{"compound": "Ca9Te2SeC9", "space_group": "No. 189", "method": "rSCAN", "hole mass (harmonic mean over directions) [m_e]": 0.486, "median energy of the optical transitions [eV]": 5.226, "energy of mixing from Ca3SeC3 and Ca3TeC3 in the P-6m2 structure [meV/atom]": 2.699}
{"compound": "GaAl2P2Sb", "space_group": "No. 8", "method": "optB86b-vdW", "remark": "doubtful", "hole mass (harmonic mean over directions) [m_e]": 0.397}
{"compound": "ordered InTe0.5Se0.5", "space_group": "No. 186", "system": "nanosheet, 2-layer stack", "method": "DFT-LDA", "hole mass (harmonic mean over directions) [m_e]": 2.028}
{"compound": "KGeO6I", "space_group": "P312", "method": "DFT-LDA", "remark": "doubtful", "hole mass (harmonic mean over directions) [m_e]": 5.093}
{"compound": "AgMnBr3", "space_group": "C2/m", "method": "SOGGA", "hole mass (harmonic mean over directions) [m_e]": 1.102, "largest spin moment on one atom [μB]": 4.420}
{"compound": "GaTeSiAs", "space_group": "P3m1", "method": "vdW-DF-C09", "hole mass (harmonic mean over directions) [m_e]": 0.185}
{"compound": "Ba2Y2O5", "space_group": "No. 12", "method": "HLE17", "hole mass (harmonic mean over directions) [m_e]": 1.665}
{"compound": "Pb2CdO2Cl2", "space_group": "No. 12", "system": "nanosheet, 2-layer stack", "method": "optB88-vdW", "hole mass (harmonic mean over directions) [m_e]": 1.830}
{"compound": "Li5AgV2S6Se2", "space_group": "No. 8", "method": "HSE", "hole mass (harmonic mean over directions) [m_e]": 1.527, "median energy of the optical transitions [eV]": 5.914}
{"compound": "Mg4SeSTe2", "space_group": "No. 82", "method": "GGA-PBEsol", "hole mass (harmonic mean over directions) [m_e]": 0.627, "shear modulus (Hill average) [GPa]": 13.78, "Young's modulus (Hill average) [GPa]": 37.42, "highest zone-centre vibration of the computed cell [cm⁻¹]": 315.1, "energy of mixing from Mg2SeTe and Mg2STe in the I-42d structure [meV/atom]": 0.943, "Poisson's ratio (Hill average)": 0.358}
{"compound": "zinc orthovanadate", "space_group": "No. 166", "method": "GGA-PBEsol", "hole mass (harmonic mean over directions) [m_e]": 1.342, "shear modulus (Hill average) [GPa]": 49.55, "Young's modulus (Hill average) [GPa]": 132.2, "elastic constant C11 [GPa]": 192.0, "elastic constant C12 [GPa]": 98.18, "elastic constant C13 [GPa]": 97.75}
{"compound": "KNaTaNbO6", "space_group": "No. 47", "method": "rMGGAC", "remark": "doubtful", "hole mass (harmonic mean over directions) [m_e]": 1.532}
{"compound": "MgGaAlSe2TeS", "space_group": "No. 1", "method": "GGA-PBEsol", "remark": "doubtful", "hole mass (harmonic mean over directions) [m_e]": 1.036}
{"compound": "Ti3Pt2NiSi3", "space_group": "No. 44", "method": "GGA-PBEsol", "remark": "doubtful", "hole mass (harmonic mean over directions) [m_e]": 1.390}
{"compound": "SnGeS3", "space_group": "P21/c", "system": "sheet, 2 layers", "method": "DFT-LDA", "hole mass (harmonic mean over directions) [m_e]": 0.754}
{"compound": "CsCrSe2", "space_group": "No. 166", "method": "HISS", "hole mass (harmonic mean over directions) [m_e]": 0.536, "largest spin moment on one atom [μB]": 3.287}